DFT results

r²SCAN+rVV10 run on hydroxylated α-Al2O3(1-102), with 4.1 terminal OH and 4.1 bridging OH per nm², after adsorbing 4.9 HF per nm², surface unit cell of 1.22 nm² (remark: from a provisional projection; the starting surface has a lower form) finished: mean ICOHP of the intact back bonds to Al before the modification (surface O bonded to 1 H of the added atoms) = -5.54 eV, mean ICOHP of the intact back bonds to Al after the modification (surface O bonded to 1 H of the added atoms) = -4.09 eV